Simulation summary

GGA-PBEsol gives La2Y4SnSiC2 (space group I4/mmm) a transverse speed of sound in a polycrystal of 3.132 km/s and an elastic Debye temperature of 359.1 K.
GGA-PBEsol gives B2 Cu1 Fe1 (space group Imm2, No. 44) a transverse speed of sound in a polycrystal of 2.964 km/s and an elastic Debye temperature of 480.7 K.
GGA-PBEsol predicts that Al4 Ga1 P5 (space group I$\bar{4}$, No. 82) has a transverse speed of sound in a polycrystal of 4.163 km/s and an elastic Debye temperature of 504.8 K.
r2SCAN meta-GGA gives YSc2In2N5 (space group C2/m) a transverse speed of sound in a polycrystal of 4.239 km/s and an elastic Debye temperature of 602.0 K.
DFT-LDA gives Se3 Y2 (space group C2/m, No. 12) a transverse speed of sound in a polycrystal of 2.450 km/s and an elastic Debye temperature of 270.2 K.
MACE-MPA-0 (machine-learned potential) predicts that K3 Na4 Rb1 S4 (space group I4mm, No. 107) has a transverse speed of sound in a polycrystal of 2.528 km/s and an elastic Debye temperature of 278.9 K.
GGA-PBEsol predicts that In3 Sb1 Te6 Y2 (space group Cm, No. 8) has a transverse speed of sound in a polycrystal of 1.659 km/s and an elastic Debye temperature of 172.7 K.
GGA-PBEsol gives GaAl6As7 (space group R3m) a transverse speed of sound in a polycrystal of 3.193 km/s and an elastic Debye temperature of 372.7 K.